## an isolated pair of neutral S and Cr atoms, lowest electronic state found, the interaction energy over the bare nuclei's repulsion
scalar-relativistic r2SCAN results
remark: not checked against measurements
screening function at an interatomic distance of 1.1 Å: 0.00810
screening function at an interatomic distance of 1.2 Å: 0.00559
screening function at an interatomic distance of 1.3 Å: 0.00363
screening function at an interatomic distance of 1.4 Å: 0.00218
screening function at an interatomic distance of 1.5 Å: 0.00106
screening function at an interatomic distance of 1.6 Å: 0.000226

## free pair of neutral molybdenum and hafnium atoms, pair potential normalized to the Coulomb repulsion of the bare nuclei, lowest electronic state obtained
scalar-relativistic r2SCAN results
remark: not checked against measurements
screening function at an interatomic distance of 0.8 Å: 0.0109
screening function at an interatomic distance of 0.9 Å: 0.00723
screening function at an interatomic distance of 1 Å: 0.00478

## free pair of neutral oxygen and calcium atoms, pair potential normalized to the Coulomb repulsion of the bare nuclei, lowest electronic state obtained
scalar-relativistic r2SCAN results
remark: not checked against measurements
screening function at an interatomic distance of 0.1 Å: 0.508
screening function at an interatomic distance of 0.125 Å: 0.446
screening function at an interatomic distance of 0.15 Å: 0.394
screening function at an interatomic distance of 0.2 Å: 0.308
screening function at an interatomic distance of 0.25 Å: 0.242
screening function at an interatomic distance of 0.3 Å: 0.192

## free pair of neutral thallium and lead atoms, pair potential normalized to the Coulomb repulsion of the bare nuclei, lowest electronic state obtained
scalar-relativistic r2SCAN results
remark: not checked against measurements; lacks spin-orbit coupling, which matters here
screening function at an interatomic distance of 2 Å: 0.000104
screening function at an interatomic distance of 2.2 Å: 2.7e-05
screening function at an interatomic distance of 2.4 Å: -1.96e-05
screening function at an interatomic distance of 2.6 Å: -4.46e-05

## an isolated pair of neutral Ne and Os atoms, lowest electronic state found, the interaction energy over the bare nuclei's repulsion
scalar-relativistic r2SCAN results
remark: not checked against measurements; lacks spin-orbit coupling, which matters here
screening function at an interatomic distance of 1.5 Å: 0.00121
screening function at an interatomic distance of 1.6 Å: 0.000869
screening function at an interatomic distance of 1.8 Å: 0.000432
screening function at an interatomic distance of 2 Å: 0.000214
screening function at an interatomic distance of 2.2 Å: 0.000108
screening function at an interatomic distance of 2.4 Å: 5.43e-05

## an isolated pair of neutral Fe and Cu atoms, lowest electronic state found, the interaction energy over the bare nuclei's repulsion
scalar-relativistic r2SCAN results
remark: not checked against measurements
screening function at an interatomic distance of 0.25 Å: 0.185
screening function at an interatomic distance of 0.3 Å: 0.144
screening function at an interatomic distance of 0.35 Å: 0.115
screening function at an interatomic distance of 0.4 Å: 0.0915
screening function at an interatomic distance of 0.45 Å: 0.0704
screening function at an interatomic distance of 0.5 Å: 0.0546

## free pair of neutral boron and sulfur atoms, pair potential normalized to the Coulomb repulsion of the bare nuclei, lowest electronic state obtained
scalar-relativistic r2SCAN results
remark: not checked against measurements
screening function at an interatomic distance of 1.3 Å: -0.00294
screening function at an interatomic distance of 1.4 Å: -0.00587

## free pair of neutral iron and germanium atoms, pair potential normalized to the Coulomb repulsion of the bare nuclei, lowest electronic state obtained
scalar-relativistic r2SCAN results
remark: not checked against measurements
screening function at an interatomic distance of 0.6 Å: 0.0357
screening function at an interatomic distance of 0.7 Å: 0.0249
screening function at an interatomic distance of 0.8 Å: 0.0173
screening function at an interatomic distance of 0.9 Å: 0.0118
screening function at an interatomic distance of 1 Å: 0.00805
screening function at an interatomic distance of 1.1 Å: 0.00543

## free pair of neutral sulfur and gallium atoms, pair potential normalized to the Coulomb repulsion of the bare nuclei, lowest electronic state obtained
scalar-relativistic r2SCAN results
remark: not checked against measurements
screening function at an interatomic distance of 1.8 Å: -0.000740
screening function at an interatomic distance of 2 Å: -0.00107

## free pair of neutral carbon and iodine atoms, pair potential normalized to the Coulomb repulsion of the bare nuclei, lowest electronic state obtained
scalar-relativistic r2SCAN results
remark: not checked against measurements
screening function at an interatomic distance of 0.5 Å: 0.0757
screening function at an interatomic distance of 0.6 Å: 0.0523
screening function at an interatomic distance of 0.7 Å: 0.0369
screening function at an interatomic distance of 0.8 Å: 0.0267
screening function at an interatomic distance of 0.9 Å: 0.0196
screening function at an interatomic distance of 1 Å: 0.0142

## free pair of neutral scandium and titanium atoms, pair potential normalized to the Coulomb repulsion of the bare nuclei, lowest electronic state obtained
scalar-relativistic r2SCAN results
remark: not checked against measurements
screening function at an interatomic distance of 0.2 Å: 0.266
screening function at an interatomic distance of 0.25 Å: 0.209
screening function at an interatomic distance of 0.3 Å: 0.165
screening function at an interatomic distance of 0.35 Å: 0.130
screening function at an interatomic distance of 0.4 Å: 0.103
screening function at an interatomic distance of 0.45 Å: 0.0838

## free pair of neutral nitrogen and sulfur atoms, pair potential normalized to the Coulomb repulsion of the bare nuclei, lowest electronic state obtained
scalar-relativistic r2SCAN results
remark: not checked against measurements
screening function at an interatomic distance of 0.8 Å: 0.0333
screening function at an interatomic distance of 0.9 Å: 0.0195
screening function at an interatomic distance of 1 Å: 0.00998
screening function at an interatomic distance of 1.1 Å: 0.00366
screening function at an interatomic distance of 1.2 Å: -0.000352
screening function at an interatomic distance of 1.3 Å: -0.00275

## free pair of neutral chromium and cesium atoms, pair potential normalized to the Coulomb repulsion of the bare nuclei, lowest electronic state obtained
scalar-relativistic r2SCAN results
remark: not checked against measurements
screening function at an interatomic distance of 0.7 Å: 0.0239
screening function at an interatomic distance of 0.8 Å: 0.0172
screening function at an interatomic distance of 0.9 Å: 0.0125
screening function at an interatomic distance of 1 Å: 0.00899
screening function at an interatomic distance of 1.1 Å: 0.00647
screening function at an interatomic distance of 1.2 Å: 0.00476

## free pair of neutral copper and silver atoms, pair potential normalized to the Coulomb repulsion of the bare nuclei, lowest electronic state obtained
scalar-relativistic r2SCAN results
remark: not checked against measurements
screening function at an interatomic distance of 1.3 Å: 0.00239
screening function at an interatomic distance of 1.4 Å: 0.00158
screening function at an interatomic distance of 1.5 Å: 0.00100
screening function at an interatomic distance of 1.6 Å: 0.000601
screening function at an interatomic distance of 1.8 Å: 0.000120
screening function at an interatomic distance of 2 Å: -0.000108

## free pair of neutral cobalt and cesium atoms, pair potential normalized to the Coulomb repulsion of the bare nuclei, lowest electronic state obtained
scalar-relativistic r2SCAN results
remark: not checked against measurements
screening function at an interatomic distance of 0.3 Å: 0.127
screening function at an interatomic distance of 0.35 Å: 0.0996
screening function at an interatomic distance of 0.4 Å: 0.0798
screening function at an interatomic distance of 0.45 Å: 0.0639
screening function at an interatomic distance of 0.5 Å: 0.0506
screening function at an interatomic distance of 0.6 Å: 0.0328

## an isolated pair of neutral Ru and Xe atoms, lowest electronic state found, the interaction energy over the bare nuclei's repulsion
scalar-relativistic r2SCAN results
remark: not checked against measurements
screening function at an interatomic distance of 2.4 Å: 5.64e-05
screening function at an interatomic distance of 2.6 Å: 2.92e-05
screening function at an interatomic distance of 2.8 Å: 1.02e-05
screening function at an interatomic distance of 3 Å: 1.52e-06
screening function at an interatomic distance of 3.25 Å: -2.78e-06

## an isolated pair of neutral Ru and Ir atoms, lowest electronic state found, the interaction energy over the bare nuclei's repulsion
scalar-relativistic r2SCAN results
remark: not checked against measurements
screening function at an interatomic distance of 0.9 Å: 0.00741
screening function at an interatomic distance of 1 Å: 0.00491

## free pair of neutral sulfur and nickel atoms, pair potential normalized to the Coulomb repulsion of the bare nuclei, lowest electronic state obtained
scalar-relativistic r2SCAN results
remark: not checked against measurements
screening function at an interatomic distance of 0.5 Å: 0.0664
screening function at an interatomic distance of 0.6 Å: 0.0457
screening function at an interatomic distance of 0.7 Å: 0.0296
screening function at an interatomic distance of 0.8 Å: 0.0189
screening function at an interatomic distance of 0.9 Å: 0.0123
screening function at an interatomic distance of 1 Å: 0.00822

## an isolated pair of neutral Ne and In atoms, lowest electronic state found, the interaction energy over the bare nuclei's repulsion
scalar-relativistic r2SCAN results
remark: not checked against measurements
screening function at an interatomic distance of 0.5 Å: 0.0690
screening function at an interatomic distance of 0.6 Å: 0.0467
screening function at an interatomic distance of 0.7 Å: 0.0327
screening function at an interatomic distance of 0.8 Å: 0.0236
screening function at an interatomic distance of 0.9 Å: 0.0173
screening function at an interatomic distance of 1 Å: 0.0125

## free pair of neutral ruthenium and mercury atoms, pair potential normalized to the Coulomb repulsion of the bare nuclei, lowest electronic state obtained
scalar-relativistic r2SCAN results
remark: not checked against measurements
screening function at an interatomic distance of 0.9 Å: 0.00793
screening function at an interatomic distance of 1 Å: 0.00547
screening function at an interatomic distance of 1.1 Å: 0.00385
screening function at an interatomic distance of 1.2 Å: 0.00275
screening function at an interatomic distance of 1.3 Å: 0.00196
screening function at an interatomic distance of 1.4 Å: 0.00140

## free pair of neutral hydrogen and phosphorus atoms, pair potential normalized to the Coulomb repulsion of the bare nuclei, lowest electronic state obtained
scalar-relativistic r2SCAN results
remark: not checked against measurements
screening function at an interatomic distance of 0.05 Å: 0.726
screening function at an interatomic distance of 0.07 Å: 0.654
screening function at an interatomic distance of 0.1 Å: 0.564
screening function at an interatomic distance of 0.125 Å: 0.499
screening function at an interatomic distance of 0.15 Å: 0.442
screening function at an interatomic distance of 0.2 Å: 0.354

## free pair of neutral tin and iridium atoms, pair potential normalized to the Coulomb repulsion of the bare nuclei, lowest electronic state obtained
scalar-relativistic r2SCAN results
remark: not checked against measurements; lacks spin-orbit coupling, which matters here
screening function at an interatomic distance of 1.8 Å: 0.000157
screening function at an interatomic distance of 2 Å: -5.07e-05
screening function at an interatomic distance of 2.2 Å: -0.000144

## an isolated pair of neutral P and Se atoms, lowest electronic state found, the interaction energy over the bare nuclei's repulsion
scalar-relativistic r2SCAN results
remark: not checked against measurements
screening function at an interatomic distance of 1.8 Å: -0.000697
screening function at an interatomic distance of 2 Å: -0.00106

## free pair of neutral sulfur and titanium atoms, pair potential normalized to the Coulomb repulsion of the bare nuclei, lowest electronic state obtained
scalar-relativistic r2SCAN results
remark: not checked against measurements
screening function at an interatomic distance of 0.45 Å: 0.0924
screening function at an interatomic distance of 0.5 Å: 0.0770
screening function at an interatomic distance of 0.6 Å: 0.0553
screening function at an interatomic distance of 0.7 Å: 0.0412